Simulation summary

a-InGaZnO4 obtained at a quenching rate of 3 K ps⁻¹, O atom (bonded to 2 In and 1 Zn at 2.00 to 2.20 Å), undefected host, quenched structure no. 4 by r2SCAN with semicore states (remark: such values missed their lab check; a learned potential made the glass) -> ¹⁷O C_Q 5.96 MHz